First-principles data

We ran PET-OMAD-S (machine-learned potential) on Mg4Cd3O7 (I4/mmm) and found that its elastic tensor component C44 is 64.76 GPa, its polycrystalline Poisson's ratio ν (Hill average) is 0.288, its longitudinal wave velocity of the polycrystalline aggregate is 6.344 km s⁻¹, its aggregate shear-wave velocity V_S is 3.462 km s⁻¹ and its Θ_D (elastic) is 514.2 K.
We ran PBEsol on hexagonal RhZn2Al6 (#189) and found that its elastic tensor component C44 is 26.70 GPa, its polycrystalline Poisson's ratio ν (Hill average) is 0.325, its longitudinal wave velocity of the polycrystalline aggregate is 5.524 km s⁻¹, its aggregate shear-wave velocity V_S is 2.815 km s⁻¹ and its Θ_D (elastic) is 378.2 K.
When tetragonal ordered Zr0.75Hf0.25Zn (#123) is calculated with MACE-MPA-0 (machine-learned potential), the elastic tensor component C44 is 80.41 GPa, the polycrystalline Poisson's ratio ν (Hill average) is 0.302, the longitudinal wave velocity of the polycrystalline aggregate is 4.596 km s⁻¹, the aggregate shear-wave velocity V_S is 2.449 km s⁻¹ and the Θ_D (elastic) is 308.5 K.
We ran PET-OMAD-S+D3(BJ) (machine-learned potential) on tetragonal SrCa2NSb (#123) and found that its elastic tensor component C44 is 45.29 GPa, its polycrystalline Poisson's ratio ν (Hill average) is 0.163, its longitudinal wave velocity of the polycrystalline aggregate is 5.466 km s⁻¹, its aggregate shear-wave velocity V_S is 3.467 km s⁻¹ and its Θ_D (elastic) is 400.4 K.
We ran PET-OMAD-S (machine-learned potential) on rhombohedral CdGaSbSe (#160) and found that its elastic tensor component C44 is 17.53 GPa, its polycrystalline Poisson's ratio ν (Hill average) is 0.310, its longitudinal wave velocity of the polycrystalline aggregate is 3.699 km s⁻¹, its aggregate shear-wave velocity V_S is 1.942 km s⁻¹ and its Θ_D (elastic) is 212.1 K.
When ZnGa2ZrN4 (I-4) is calculated with SevenNet-0+D3(BJ) (machine-learned potential), the elastic tensor component C44 is 85.22 GPa, the polycrystalline Poisson's ratio ν (Hill average) is 0.338, the longitudinal wave velocity of the polycrystalline aggregate is 6.400 km s⁻¹, the aggregate shear-wave velocity V_S is 3.167 km s⁻¹ and the Θ_D (elastic) is 453.9 K.
We ran PET-OMAD-S (machine-learned potential) on AgCuAl2O4 (P-6m2) and found that its elastic tensor component C44 is 26.68 GPa and its polycrystalline Poisson's ratio ν (Hill average) is 0.321.
We ran PET-OMat-S (machine-learned potential) on tetragonal ZrCrAu8 (#83) and found that its elastic tensor component C44 is 55.10 GPa, its polycrystalline Poisson's ratio ν (Hill average) is 0.359, its longitudinal wave velocity of the polycrystalline aggregate is 3.202 km s⁻¹, its aggregate shear-wave velocity V_S is 1.502 km s⁻¹ and its Θ_D (elastic) is 192.9 K.
When cubic ZrZnGa (#216) is calculated with PBEsol, the elastic tensor component C44 is 49.84 GPa, the Drude ħω_p (rms average over x, y and z) is 4.347 eV, the ρ_0λ averaged over transport directions is 13.15 10⁻¹⁶ Ω m², the polycrystalline Poisson's ratio ν (Hill average) is 0.306, the longitudinal wave velocity of the polycrystalline aggregate is 4.961 km s⁻¹ and the aggregate shear-wave velocity V_S is 2.621 km s⁻¹.
We ran SevenNet-0 (machine-learned potential) on hexagonal YZn3N3 (#194) and found that its elastic tensor component C44 is 59.36 GPa, its polycrystalline Poisson's ratio ν (Hill average) is 0.305, its longitudinal wave velocity of the polycrystalline aggregate is 6.020 km s⁻¹, its aggregate shear-wave velocity V_S is 3.189 km s⁻¹ and its Θ_D (elastic) is 452.7 K.
When tetragonal VNb3 (#123) is calculated with MACE-MPA-0 (machine-learned potential), the elastic tensor component C44 is 1.61 GPa and the polycrystalline Poisson's ratio ν (Hill average) is 0.455.
When tetragonal ordered CsMgP0.5As0.5 (#99) is calculated with PET-MAD-S 1.6 (machine-learned potential), the elastic tensor component C44 is 16.12 GPa, the polycrystalline Poisson's ratio ν (Hill average) is 0.170, the longitudinal wave velocity of the polycrystalline aggregate is 3.473 km s⁻¹, the aggregate shear-wave velocity V_S is 2.190 km s⁻¹ and the Θ_D (elastic) is 231.2 K.
When cubic Mg2AuAg (#225) is calculated with r2SCAN, the elastic tensor component C44 is 58.09 GPa, the polycrystalline Poisson's ratio ν (Hill average) is 0.321, the longitudinal wave velocity of the polycrystalline aggregate is 3.934 km s⁻¹, the aggregate shear-wave velocity V_S is 2.021 km s⁻¹ and the Θ_D (elastic) is 259.2 K.
When tetragonal TaVNi2Al2 (#115) is calculated with PBEsol, the elastic tensor component C44 is 76.88 GPa, the polycrystalline Poisson's ratio ν (Hill average) is 0.284, the longitudinal wave velocity of the polycrystalline aggregate is 6.024 km s⁻¹, the aggregate shear-wave velocity V_S is 3.306 km s⁻¹ and the Θ_D (elastic) is 445.7 K.
When CdHg3Bi4As4 (P3m1) is calculated with MACE-MPA-0 (machine-learned potential) (remark: doubtful: it relaxed to a cell whose proportions differ from the given one's by over 8%), the elastic tensor component C44 is 3.88 GPa, the largest normal-mode wavenumber at the simulation cell's Brillouin-zone center is 160.4 cm^-1, the polycrystalline Poisson's ratio ν (Hill average) is 0.356, the longitudinal wave velocity of the polycrystalline aggregate is 1.740 km s⁻¹, the aggregate shear-wave velocity V_S is 0.823 km s⁻¹ and the Θ_D (elastic) is 88.23 K.
When V3Mo3Pd2 (R32) is calculated with PET-OMat-S (machine-learned potential), the elastic tensor component C44 is 79.17 GPa, the polycrystalline Poisson's ratio ν (Hill average) is 0.386, the longitudinal wave velocity of the polycrystalline aggregate is 5.533 km s⁻¹, the aggregate shear-wave velocity V_S is 2.388 km s⁻¹ and the Θ_D (elastic) is 327.8 K.
When rhombohedral RbRhF6 (#166) is calculated with PET-OMat-S (machine-learned potential), the elastic tensor component C44 is 3.40 GPa, the polycrystalline Poisson's ratio ν (Hill average) is 0.339, the longitudinal wave velocity of the polycrystalline aggregate is 2.481 km s⁻¹, the aggregate shear-wave velocity V_S is 1.225 km s⁻¹ and the Θ_D (elastic) is 158.3 K.
We ran PBEsol on Ba3HgN2O (P4/mmm) and found that its elastic tensor component C44 is 24.10 GPa, its polycrystalline Poisson's ratio ν (Hill average) is 0.280, its longitudinal wave velocity of the polycrystalline aggregate is 3.875 km s⁻¹, its aggregate shear-wave velocity V_S is 2.141 km s⁻¹ and its Θ_D (elastic) is 252.1 K.
We ran PBEsol on hexagonal NbIrLi (#189) and found that its elastic tensor component C44 is 35.84 GPa, its polycrystalline Poisson's ratio ν (Hill average) is 0.358, its longitudinal wave velocity of the polycrystalline aggregate is 4.767 km s⁻¹, its aggregate shear-wave velocity V_S is 2.242 km s⁻¹ and its Θ_D (elastic) is 308.4 K.
We ran PET-OMat-S (machine-learned potential) on rhombohedral ordered BeMgSe0.5Te1.5 (#160) and found that its elastic tensor component C44 is 11.07 GPa, its polycrystalline Poisson's ratio ν (Hill average) is 0.320, its longitudinal wave velocity of the polycrystalline aggregate is 4.077 km s⁻¹, its aggregate shear-wave velocity V_S is 2.099 km s⁻¹ and its Θ_D (elastic) is 234.5 K.
We ran PET-OMAD-S (machine-learned potential) on tetragonal Mo2RhNi (#123) and found that its elastic tensor component C44 is 154.8 GPa, its polycrystalline Poisson's ratio ν (Hill average) is 0.295, its longitudinal wave velocity of the polycrystalline aggregate is 6.111 km s⁻¹, its aggregate shear-wave velocity V_S is 3.296 km s⁻¹ and its Θ_D (elastic) is 459.7 K.
When cubic HfRuCoZn (#216) is calculated with HSE06, the elastic tensor component C44 is 80.34 GPa, the polycrystalline Poisson's ratio ν (Hill average) is 0.325, the longitudinal wave velocity of the polycrystalline aggregate is 4.928 km s⁻¹, the aggregate shear-wave velocity V_S is 2.511 km s⁻¹ and the Θ_D (elastic) is 344.9 K.
We ran MACE-MPA-0 (machine-learned potential) on tetragonal Ti2HfNbRu4 (#123) and found that its elastic tensor component C44 is 62.60 GPa, its polycrystalline Poisson's ratio ν (Hill average) is 0.344, its longitudinal wave velocity of the polycrystalline aggregate is 5.295 km s⁻¹, its aggregate shear-wave velocity V_S is 2.581 km s⁻¹ and its Θ_D (elastic) is 345.9 K.
When rhombohedral Mg5Sn3Se8 (#166) is calculated with PET-OMat-S (machine-learned potential), the elastic tensor component C44 is 34.72 GPa, the polycrystalline Poisson's ratio ν (Hill average) is 0.266, the longitudinal wave velocity of the polycrystalline aggregate is 4.359 km s⁻¹, the aggregate shear-wave velocity V_S is 2.463 km s⁻¹ and the Θ_D (elastic) is 283.7 K.